zircon-type HfSiO<sub>4</sub>, Hf-site vacancy (V<sub>Hf</sub>), charge +2, spin 1, about C2 symmetry, nucleus: Hf with 8 O at 2.04 to 2.39 Å, 2.34 Å from the atom with the most spin, mean of 2 alike by DD-PBE0 on HSE06 geometries (remark: the state is in doubt) -> spin density integrated over the atom's Voronoi cell -0.010 electrons